With r²SCAN+D4, we obtain for Al2CuLiS4 in I-4 an electron effective mass of 0.42 electron masses.
With WC, we obtain for SnSr2 in Fm-3m an electron effective mass of 0.48 electron masses.
With r²SCAN, we obtain for Sn2BaO3 in C2/c (remark: doubtful) an electron effective mass of 0.59 electron masses.
Calculations on ScAgSe2 in P3m1 with TASK yield an electron effective mass of 0.96 electron masses.
With TASK, we obtain for In2NaKI4 in P2/m an electron effective mass of 0.70 electron masses.
With LDA, we obtain for GaAl7Ca2O14 in P1 an electron effective mass of 0.42 electron masses.
With GGA-PBEsol, we obtain for Hg2CdMgS4 in Pm an electron effective mass of 0.10 electron masses.
With HSEsol, we obtain for CaSrS4 in P2/c an electron effective mass of 0.58 electron masses.